Calculated properties

1. Ni2CoSi6 (space group P-3m1), (10-10) face, thickness t = 13.2 Å: DFT (PBE) (remark: doubtful) DOS near EF (about ±0.2 eV) 0.289 states/eV per atom
2. ZrTi3N4 (space group C2/m): DFT (PBEsol) DOS near EF (about ±0.2 eV) 0.400 states/eV per atom
3. ordered TiSi0.5Ge1.5 (space group C2), (100) face, thickness t = 8.7 Å: DFT (PBE) DOS near EF (about ±0.2 eV) 0.557 states/eV per atom
4. CrTiC2 (space group R-3m): DFT-LDA DOS near EF (about ±0.2 eV) 0.509 states/eV per atom, average Fermi velocity 2.745 10⁵ m/s